We ran hybrid DFT (HSE06) on MgCdZn2TeS3 [Cm] (remark: doubtful: it includes the strain energy of another functional's geometry) and found that its formation energy referenced to the Cm phases of MgCdZn2S4 and MgCdZn2Te4 is 38.84 meV atom⁻¹.